First-principles data

## the reaction CHCHC(O)CCHC* + O* → CCHC(O)CCHC* + OH* on Mo(110)
r2SCAN+rVV10//rev-vdW-DF2 results
remark: the same calculation in rev-vdW-DF2 missed its lab check
activation barrier from the separately adsorbed reactants: 1.61 eV

## RuO(OH) + H → RuO + H2O reaction with all species adsorbed on Ru(0001)
optB88-vdW//rev-vdW-DF2 results
remark: the same calculation in rev-vdW-DF2 missed its lab check; the saddle is only one stage's, and another may be higher; DFT didn't follow the whole path; the saddle is mainly another motion than the bond's breaking
activation barrier from the separately adsorbed reactants: 1.16 eV

## the reaction Ir(MeCp)(chd)* + O* → Ir(MeCp)* + cyclo[CH(O)CHCH2CH2CHCH]* on Ir(111) precovered with 7.4 O per nm², 1.61 nm² cell, chd: 1,3-cyclohexadiene
optB88-vdW//rev-vdW-DF2 results
remark: the same calculation in rev-vdW-DF2 missed its lab check on clean surfaces' barriers; an adsorbed state may be short-lived; the path may rise further; only an estimate, as no saddle converged
activation barrier from the separately adsorbed reactants: 1.32 eV

## step from cyclo[CCCH2CH2CHCHCH2CH]* and O* (initial state) to cyclo[CCCH2CH2CCHCH2CH]* and OH* (final state) on the Rh(211) facet
RPBE//rev-vdW-DF2 results
activation barrier from the separately adsorbed reactants: 1.90 eV